DFT results

We ran GGA-PBEsol on the (010) KSn3Te4 surface in Cmmm (terminated at a different atomic plane) and found that its surface energy is 0.2 J/m2.
We ran r2SCAN+rVV10 on Br6In2Sn in R3 and found that its magnetic moment is 0.0 μB/atom.
When a nitrogen interstitial in Fe7InN2 in Fm-3m is calculated with r2SCAN meta-GGA, the binding energy of one added N atom is -1.31 eV, the volume that one added N atom takes up is 7.4 Å³ and the change of the cell's net moment with one N atom added is 1.68 μB.
We ran r2SCAN+rVV10 on O4Sb2Zn in P42/mbc and found that its shear modulus is 17 GPa and its Young's modulus is 45 GPa.